DFT results

Ni at the Σ7 (21-30) symmetric tilt boundary about [0001] in hcp Ru, substituting for Ru, 3.28 solute atoms per nm²
functional: PBEsol + Landauer transport
remark: the same calculation in r2SCAN missed its lab check on pure metals' clean boundaries; the solute changed the boundary's structure; may not be converged
ΔRA relative to the clean boundary: -0.017 fΩ m²
resistance–area product (RA): 0.562 fΩ m²
mean electron reflectivity: 45.0 %
area-normalised Landauer conductance, G/A: 0.8009 ×10¹⁵ S/m²

interstitial C at the asymmetric 61.9° grain boundary (1 -5 5)/(-7 -1 1) (Σ17) in bcc Mo, site ranked 7 of 64 from the most stable by a learned potential, 0.71 solute atoms per nm²
functional: PBEsol + Landauer transport
remark: the same calculation in r2SCAN missed its lab check on pure metals' clean boundaries
ΔRA relative to the clean boundary: -0.014 fΩ m²
resistance–area product (RA): 0.885 fΩ m²
average electron reflection coefficient, incident from the (1 -5 5) grain: 51.2 %
average electron reflection coefficient, incident from the (-7 -1 1) grain: 53.6 %
area-normalised Landauer conductance, G/A: 0.5922 ×10¹⁵ S/m²